With DD-RSH-CAM, we obtain for the B_Zr defect in zircon (ZrSiO4) (remark: this method missed its lab check) a maximum stable charge state of 3 e and a lowest stable defect charge state of -1 e. With DD-RSH-CAM, we obtain for Er at the Ge position in ordered GeSe0.75S0.25 [P-1] (ordered alloy, Wyckoff position 2i with 1 S and 2 Se neighbors at an average distance of 2.53 Å) (remark: a further charge may be stable; this method missed its lab check) a maximum stable charge state of 1 e and a lowest stable defect charge state of 0.00 e. With r2SCAN with HSE06 band edges, we obtain for the Hf_Ga defect in luzonite-type Ga0.75Al0.25As (alloy with an ordered atomic arrangement) (remark: this method missed its lab check) a maximum stable charge state of 1 e and a lowest stable defect charge state of 0.00 e. With dielectric-dependent range-separated hybrid r2SCAN, we obtain for I adatom on free-standing monolayer 2H-MoTe2 (remark: a further charge may be stable) a highest stable charge state of 1 e and a lowest thermodynamically stable charge state of -1 e. Calculations on vanadium substituting for Pb in tetragonal lead titanate [P4mm, tetragonal] with r2SCAN with HSE06 band edges (remark: a further charge may be stable; this method missed its lab check) yield a maximum stable charge state of 3 e and a lowest stable defect charge state of 0.00 e. Calculations on Na on Al's site in GaAl7N8 [Cm] (an ordered alloy, on the 2a site with 4 N neighbours at a mean 1.90 Å) with HSE06 (remark: a further charge may be stable) yield a maximum stable charge state of 1 e. With r2SCAN with HSE06 band edges, we obtain for Bi at the Al position in ordered AlSb0.125As0.875 [F-43m] (ordered alloy, 16e site, 4 As neighbours at a mean 2.48 Å) (remark: a charge may not be stable) a maximum stable charge state of 2 e. With HSE06, we obtain for Ag on Sb's site in stibnite Sb2S3 [Pnma] (on the 4c site with 6 S neighbours at a mean 2.84 Å) (remark: a lower state may be missing; a charge may not be stable; a further charge may be stable) a maximum stable charge state of 2 e and a lowest stable defect charge state of -4 e. Calculations on the Ba_Al defect in ordered In0.25Al0.75As [P-43m, cubic] (alloy with an ordered atomic arrangement) with HSE06 (remark: not checked against measurements) yield a maximum stable charge state of 1 e and a lowest stable defect charge state of -1 e. With DD-RSH-CAM, we obtain for the Ru_Ge defect in ordered GeSe0.25S0.75 [P-1, triclinic] (atomically ordered alloy, substitution at the 2i Wyckoff site, 3 neighbouring S atoms, average site–S distance 2.44 Å) a maximum stable charge state of 0.00 e. Calculations on an Ir substitutional on Bi in orthorhombic SrBi2Ta2O9 [Cmc21, orthorhombic] with HSE06 (remark: the carriers may be the host's own; a charge may not be stable; a further charge may be stable) yield a maximum stable charge state of 6 e. Calculations on C on Se's site in monoclinic As2Se3 [P21/c] (on the 4e site with 2 As neighbours at a mean 2.41 Å) with DD-RSH-CAM (remark: a lower state may be missing; a further charge may be stable) yield a maximum stable charge state of 2 e. With r2SCAN with HSE06 band edges, we obtain for the Au_i defect in ordered Mg0.25Zn0.75Se [P-43m, cubic] (alloy with an ordered atomic arrangement) (remark: a lower state may be missing) a maximum stable charge state of 1 e and a lowest stable defect charge state of -1 e. Calculations on the Si_i defect in ordered AlSb0.75As0.25 [P-43m, cubic] (alloy with an ordered atomic arrangement) with r2SCAN+rVV10 with HSE06 band edges (remark: a lower state may be missing) yield a maximum stable charge state of 2 e and a lowest stable defect charge state of 0.00 e. With HSE06, we obtain for Pt on Al's site in InAl3P4 [P-43m] (an ordered alloy) a maximum stable charge state of 1 e and a lowest stable defect charge state of -2 e. Calculations on the B_Te defect in Bi3SbTe6 [R-3m, rhombohedral] (chemically ordered alloy, 3a site, 6 Bi neighbors, mean bond length 3.26 Å) with r2SCAN+rVV10 with HSE06 band edges (remark: a further charge may be stable; this method missed its lab check) yield a maximum stable charge state of 5 e and a lowest stable defect charge state of -3 e. Calculations on the Na_Bi defect in rhombohedral bismuth selenide [R-3m, rhombohedral] with DD-RSH-CAM (remark: this method missed its lab check) yield a maximum stable charge state of 0.00 e and a lowest stable defect charge state of -2 e. Calculations on Sb_Se in free-standing monolayer 1T-ZrSe2 with dielectric-dependent range-separated hybrid r2SCAN (remark: a further charge may be stable) yield a highest stable charge state of 2 e and a lowest thermodynamically stable charge state of -1 e. Calculations on the Pd_Sn defect in inverse spinel zinc orthostannate [P4_122, tetragonal] with HSE06 (remark: a charge may not be stable; the carriers may be the host's own) yield a maximum stable charge state of 2 e. With HSE06, we obtain for interstitial O in ScAl7N8 [Cm] (an ordered alloy) (remark: a lower state may be missing; this method missed its lab check) a maximum stable charge state of 1 e. Calculations on the Au_La defect in rhombohedral perovskite lanthanum aluminate with DD-RSH-CAM (remark: a charge may not be stable; the carriers may be the host's own) yield a maximum stable charge state of 2 e. Calculations on interstitial Pt in FeSi-type RuSi [P213] with HSE06 (remark: a lower state may be missing; a charge may not be stable; a further charge may be stable; this method missed its lab check) yield a maximum stable charge state of 1 e and a lowest stable defect charge state of -2 e. With DD-RSH-CAM, we obtain for the Ce_Hf defect in ordered Hf0.5Zr0.5O2 [P-1, triclinic] (alloy with an ordered atomic arrangement) (remark: a further charge may be stable; not checked against measurements) a maximum stable charge state of 0.00 e and a lowest stable defect charge state of -1 e. Calculations on the Pd_i defect in ordered Mg0.125Zn0.875Se [F-43m, cubic] (alloy with an ordered atomic arrangement) with r2SCAN with HSE06 band edges (remark: a lower state may be missing; a further charge may be stable; a charge may not be stable) yield a maximum stable charge state of 2 e.